With r2SCAN, we obtain for an O atom (bonded to 1 In and 2 Zn; 3.03 Å from the defect) at interstitial H (charge -1; as a hydroxyl; nearest metals Ga at 2.3 Å, Zn at 2.5 Å, Ga at 2.7 Å, Ga at 2.8 Å and Zn at 3.0 Å) in low-density non-crystalline InGaZnO4 (mass density 4.75 g/cm³) (remark: such values missed their lab check; a learned potential made the glass; it may ionize in a larger cell; metals trap two of the electrons, and in HSE06 such forms are almost never as stable as charge +1; includes a lasting rearrangement of the glass) a quadrupole coupling C_Q of ¹⁷O of 4.23 MHz and a field-gradient asymmetry η of 0.07.